Q: What does r2SCAN+rVV10 give for the band of the N-C stretch of CH2 bonded to C and N (mixed with the rock of CH3 bonded to C; C-C stretch of CH3 bonded to C; the lower in wavenumber of 2 such; one mode per cell) at the reacting site before the step (O)2Hf(NEtMe)2* + H2O → (O)2Hf(NEtMe)(OH)* + HNEtMe (earlier: Hf(NEtMe)4 binds at O-H and loses NEtMe as HNEtMe, then the grafted group loses NEtMe as HNEtMe to another O-H) on a-SiO2 surface at a coverage of 4.1 OH/nm² (1.5 nm² supercell) (remark: not checked against measurements; one small patch, and a learned potential made the glass)?
A: The infrared intensity I⊥ (per cell, field perpendicular to the surface plane) is 22 km/mol.

Task: estimate the rev-vdW-DF2 result for the band of the wag of GeH2 bonded to two Ge (one mode per cell) at the reacting site after the step Ge2H6(g) → Ge2H5* + H* (at the two atoms of one dimer (bare Ge and bare Ge)) on Si(001)-(2×1) surface terminated with hydrogen except at the reaction site (2.4 nm² supercell) (remark: not checked against measurements; the product may have lower forms).
Answer: infrared intensity I⊥ (per cell, field perpendicular to the surface plane) 37 km/mol

Task: estimate the r2SCAN+rVV10 result for the band of the rock of CH2 bonded to three Ru (mixed with the wag of CH2 bonded to three Ru; one mode per cell) at the reacting site after the step Me* → CH2* + H* (earlier: Me is adsorbed alone) on clean Ru(0001) surface (1.0 nm² supercell) (remark: not checked against measurements; the product may have lower forms).
Answer: infrared intensity I⊥ (per cell, field perpendicular to the surface plane) 0.4 km/mol

Task: estimate the rev-vdW-DF2 result for the band of the wag of CH2 bonded to two C (one mode per cell) at the reacting site after the step O-H* + Si(nPr)Cl3 → O-Si(nPr)Cl2* + HCl on (0001)-oriented α-Al2O3 with a hydroxylated surface (15.3 bridging OH sites/nm²) (1.4 nm² supercell) (remark: not checked against measurements; the product may have lower forms).
Answer: infrared intensity I⊥ (per cell, field perpendicular to the surface plane) 0.1 km/mol

Task: estimate the DFT (PBEsol) result for the band of the bend of SH bonded to Hf and Zn (the 3rd highest in wavenumber of 4 such; one mode per cell) at the reacting site after the step S-H* + HfCl4 → S-HfCl3* + HCl on H2S/zb-ZnS(110) (one molecule per top-layer Zn, 1/3 dissociated into SH and H) (1.2 nm² supercell) (remark: not checked against measurements; the product may have lower forms).
Answer: infrared intensity I⊥ (per cell, field perpendicular to the surface plane) 0.2 km/mol

Task: estimate the r2SCAN+rVV10 result for the band of the bend of OH bonded to two Hf (the higher in wavenumber of 2 such; 2 modes per cell) at the reacting site after the step O-H* + MoOCl4 → O-MoOCl3* + HCl on hydroxylated monoclinic HfO2(-111), with 2.3 terminal OH and 2.3 bridging OH per nm² (1.3 nm² cell) (remark: not checked against measurements; other bonds also changed, which the equation doesn't show; the product may have lower forms).
Answer: infrared intensity I⊥ (per cell, field perpendicular to the surface plane) 9.9 km/mol

Task: estimate the DFT (PBEsol) result for the band of the Ga-O stretch of OH bonded to Ga (one mode per cell) at the reacting site before the step O-H* + O-SiMe2(NMe2)* → (O)2SiMe2* + HNMe2 (earlier: SiMe2(NMe2)2 binds at O-H and loses NMe2 as HNMe2) on a-InGaZnO4 surface at a coverage of 6.9 OH/nm² (1.2 nm² supercell) (remark: not checked against measurements; one small patch, and a learned potential made the glass; rough, from few k-points).
Answer: infrared band strength per cell, summed over the two in-plane axes 60 km/mol

Q: What does DFT (PBEsol) give for the band of the torsion of OH bonded to Ga (mixed with the skeletal bend at Mo bonded to Cl and three O; the 3rd highest in wavenumber of 3 such; one mode per cell) at the reacting site after the step O-H* + MoO2Cl2 → O-MoO2Cl* + HCl on GaAs(110) with all Ga on-top sites singly occupied by OH and all As on-top sites by H (1.4 nm² supercell) (remark: not checked against measurements; the product may have lower forms; less sure, as it couples to atoms that were held)?
A: The infrared intensity I⊥ (per cell, field perpendicular to the surface plane) is 0.3 km/mol.

Task: estimate the r2SCAN+rVV10 result for the band of the twist of NH2 bonded to Ru and Si (mixed with the rock of CH3 bonded to C; 2 modes per cell) at the reacting site after the step Ru(dmbd)(CO)3 → Ru(dmbd)(CO)2* + CO (dmbd = 2,3-dimethylbutadiene) on β-Si3N4(0001) with NH2 and NH coverages of 6.0 and 6.0 nm⁻² (1.5 nm² supercell) (remark: not checked against measurements; the product may have lower forms).
Answer: infrared intensity I⊥ (per cell, field perpendicular to the surface plane) 16 km/mol

Q: What does DFT (PBEsol) give for the band of the rock of CH3 bonded to Si (mixed with the antisymmetric Si-C stretch of CH3 bonded to Si; the 3rd highest in wavenumber of 3 such; 3 modes per cell) at the reacting site after the step SiMe3(NMe2) → SiMe3* + NMe2* on (2×1)-O on Mo(110), 0.5 ML, threefold hollow adsorption (1.1 nm² supercell) (remark: not checked against measurements; the product may have lower forms)?
A: The infrared intensity I⊥ (per cell, field perpendicular to the surface plane) is 0.0 km/mol.

Q: What does r2SCAN+rVV10 give for the band of the Hf-Cl stretch of Cl bonded to Hf (one mode per cell) at the reacting site after the step O-H* + HfCl4 → O-HfCl3* + HCl on hydroxylated wurtzite ZnO(0001) surface at a bridging OH coverage of 5.6 nm⁻² (1.1 nm² supercell) (remark: not checked against measurements; the slab has an unscreened polarization field; the product may have lower forms)?
A: The infrared intensity I⊥ (per cell, field perpendicular to the surface plane) is 42 km/mol.

Q: What does r2SCAN+rVV10 give for the band of the symmetric stretch of H bonded to two Si (one mode per cell) at the reacting site after the step Si2H6(g) → Si2H5* + H* (at the two atoms of one dimer (bare Si and bare Si)) on bare Si0.75Ge0.25(001)-2×1 (2.4 nm² supercell) (remark: not checked against measurements; the product may have lower forms)?
A: The infrared intensity I⊥ (per cell, field perpendicular to the surface plane) is 14 km/mol.